Crystal  System  Theory  Remark  Energy of the heaped or upright form less the flat-lying form [eV]
a 4-atom Ti cluster on Ta(110)  unreacted with the surface  RPBE  the same calculation in r2SCAN+rVV10 missed its lab check; its magnetic state differs between methods  2.42
Rh ad-cluster of 3 atoms on Cu(100)  unreacted with the surface  r²SCAN+rVV10  this method missed its lab check  1.97
Mo cluster of 5 atoms on θ-TaN(0001) with the next N layer fully replaced by NH  unreacted with the surface  PBEsol  the same calculation in r2SCAN+rVV10 missed its lab check; a much lower form may have been missed; rests on an intact structure that is metastable against reacting with the surface; an idealized termination  -3.39
Bi_5 on one layer of hexagonal BN (h-BN)  unreacted with the surface  rev-vdW-DF2  the same calculation in r2SCAN+rVV10 missed its lab check  -0.83
supported Co_4 cluster on bare TiC(100)  unreacted with the surface  RPBE  the same calculation in r2SCAN+rVV10 missed its lab check; rests on an intact structure that is metastable against reacting with the surface  0.90
a 2-atom Co cluster on bare RuO2(110)  unreacted with the surface  PBEsol  the same calculation in r2SCAN+rVV10 missed its lab check; rests on an intact structure that is metastable against reacting with the surface; the slab's magnetism may be an artefact  1.90
In4/MoS2 monolayer, freestanding, with 1 in 16 top S atoms vacant  unreacted with the surface  rev-vdW-DF2  the same calculation in r2SCAN+rVV10 missed its lab check; the flat form isn't level  0.41
a 5-atom Rh cluster on fluorinated α-Al2O3(0001), with 15.3 bridging F per nm²  unreacted with the surface  rev-vdW-DF2  the same calculation in r2SCAN+rVV10 missed its lab check; the flat form isn't level  -1.12
In4 cluster on H-terminated Si(111) (one H per top Si atom)  unreacted with the surface  rev-vdW-DF2  the same calculation in r2SCAN+rVV10 missed its lab check; a larger cell may hold a lower, longer shape; rests on an intact structure that is metastable against reacting with the surface  0.34
a 4-atom Al cluster on α-cristobalite SiO2(101) with 4.9 F per nm²  unreacted with the surface  PBEsol  the same calculation in r2SCAN+rVV10 missed its lab check; rests on an intact structure that is metastable against reacting with the surface  0.03
3-atom Al cluster on clean Ge(100), p(2×2) asymmetric-dimer reconstruction  unreacted with the surface  PBEsol  the same calculation in r2SCAN+rVV10 missed its lab check; may include a change of the surface itself  1.64
a 6-atom Cu cluster on Pt(111)  unreacted with the surface  RPBE  the same calculation in r2SCAN+rVV10 missed its lab check  0.60
a 4-atom W cluster on bare ZrN(100)  unreacted with the surface  RPBE  the same calculation in r2SCAN+rVV10 missed its lab check; the program warned about an electronic state  1.49
a 2-atom Mn cluster on monolayer WSe2  unreacted with the surface  PBEsol  the same calculation in r2SCAN+rVV10 missed its lab check; the heaped form may be barely stable, or a saddle  0.66
Pt ad-cluster of 6 atoms on Ru(0001)  unreacted with the surface  r²SCAN+rVV10  this method missed its lab check; a larger cell may hold a lower, longer shape  1.50
a 4-atom Ni cluster on bare TiN(100)  unreacted with the surface  r²SCAN+rVV10  this method missed its lab check  0.19